First-principles data

r2SCAN predicts that the (001) surface of Sr₂BN₂I (#11) (top layer N, then B, from the bulk band edges) has a VBM depth below vacuum of 4.57 eV.
HSE06 gives the (001) surface of fibrous red P (#2) (top layer P, then 3 P, from the bulk band edges) a VBM depth below vacuum of 6.03 eV.